We ran r2SCAN on a Sn-for-Sb substitution (SnSb) (site 1 of 5) in monoclinic Ga2Al3Sb5 (Cm, no. 8) (site fraction 1/15) (remark: doubtful) and found that its substitution energy is 0.9 eV. When a N-for-O substitution (NO) in cuprite-type Ag2O (site fraction 1/8) is calculated with PBE, the unit-cell parameter a is 4.792 Å, the avg. dopant–NN distance (4 neighbors) is 2.016 Å and the volume change per atom is -1.186 %. We ran r2SCAN on a neutral Zr vacancy in Zr2Ti3N5 (R-3m) (40-atom cell, from the pure elements) (remark: doubtful: it includes the strain energy of another functional's geometry) and found that its formation energy E_f is 2.4 eV. We ran PBE on tetragonal MgCd2ZnTe4 (I-4, no. 82) and found that its mean atomic volume is 34 A^3/atom. When a two-dimensional (2D) nanosheet of rhombohedral Al2SeS (R3m, no. 160) (3L) is calculated with HSE06@PBE (remark: doubtful), the electron affinity (EA) is 3.8 eV. When a (11-20)-oriented rhombohedral PbMgSe2 surface (R-3m, no. 166) (film 6.1 angstroms in thickness) is calculated with HSE06@PBE, the electron affinity (EA) is 4.0 eV. We ran r2SCAN+rVV10 on Ge substituting for Ga (site 2 of 2) in In2Ga2SSe3 (P3m1) (1 in 8) (remark: doubtful: the moment doesn't fit the electron count, so bands are partly filled on this k-mesh) and found that its calculated HOMO-LUMO gap is 0.000 eV. When a neutral Sr vacancy (VSr) in tetragonal SrN2 (I4/mmm, no. 139) (24-atom supercell) is calculated with r2SCAN+D3(BJ), the average DOS within approximately ±0.4 eV of the Fermi level is 0.507 states/eV per atom.